DFT results

r²SCAN run on Al₆Co [#63] finished: average Bader volume per Co atom = 29.8 Å³, average Bader volume per Al atom = 12.1 Å³
r²SCAN shifted to the HSE06 gap run on K₂MgO₆Pt₂ [#12] finished: refractive index along c* at a wavelength of 589 nm = 1.96, a-axis refractive index at 589 nm = 2.24, refractive index along the b axis at 589 nm = 2.25
HSE run on rhombohedral lanthanum oxyfluoride finished: calculated smallest valence-to-conduction band separation at the same k-point = 5.85 eV, calculated fundamental gap including spin–orbit effects = 5.85 eV
r²SCAN run on Ba7Hf(BO3)6 [R-3] finished: energy separation ΔE to the next valence band = 0.00 eV
r²SCAN run on InMgRhZr [#216] finished: formation energy from the elements = -0.55 eV per atom
r²SCAN run on La5Ni2Sb [I4/mcm] finished: plasma frequency = 2.10 eV, vF,rms = 2.39 ×10⁵ m/s, ρλ = 28.9 ×10⁻¹⁶ Ω m², lowest plasma frequency ωp = 1.90 eV, largest principal plasma frequency = 2.20 eV, ρλ product along the best axis = 26.6 ×10⁻¹⁶ Ω m²
r²SCAN+U shifted to the HSE06 gap run on Cs3WF6 [P4/mnc] finished: calculated optical absorption onset relative to Eg = 2.09 eV, direct absorption onset at α = 10 μm⁻¹ = 8.00 eV, direct contribution to the absorption coefficient at 589 nm = 0.00 per μm, ideal solar conversion efficiency of a 0.5 micron thick PV cell without phonon-assisted absorption = 0.1 %
r²SCAN run on CuGaMnZn [#47] finished: Cu–Zn nearest-neighbor distance = 2.63 angstrom, Mn–Ga nearest-neighbor distance = 2.63 angstrom
r²SCAN+U+rVV10 run on CaCl₅MnRb [#15] finished: conduction-band effective mass along b = 0.83 m_0, electron effective mass at 18° from the normal to the bc plane = 0.84 m_0, electron effective mass me* at 18° from c = 0.94 m_0
r²SCAN+rVV10 run on CaSeBr [C2/m] finished: occupation n_4p per Se atom = 4.7, band center ε_4p − E_VBM of occupied Se states = -2.34 eV, occupation n_4p per Br atom = 5.7, band center ε_4p − E_VBM of occupied Br states = -3.16 eV
r²SCAN+U run on CoLi₃O₃ [#2] finished: occupation n_3d per Co atom = 6.9, band center ε_3d − E_VBM of occupied Co states = -4.34 eV, occupation n_2p per O atom = 5.3, band center ε_2p − E_VBM of occupied O states = -2.36 eV
r²SCAN+U run on Li4CoTiO6 [C2] finished: effective hole mass 14° away from the [101] direction = 1.9 m_0, effective hole mass 15° away from the [10−1] direction = 5.4 m_0, hole eff. mass (b direction) = 5.5 m_0
r²SCAN+U+rVV10 run on Co5CrO12 [P-1] finished: me* = 19.00 m_0
r²SCAN run on RuWZn [#129] finished: resistivity–mean free path product along the worst axis = 133 ×10⁻¹⁶ Ω m²
r²SCAN run on Au₂Mg₃Y₂ [#12] finished: Y-4d N(EF) per eV per Y atom = 0.95, Au-5d N(EF) per eV per Au atom = 0.053
r²SCAN run on B₆Nb₃Ta₂ [#65] finished: hyperbolic bandwidth = 0.00 eV, ⟨ε2^inter⟩ (800–2500 nm) = 39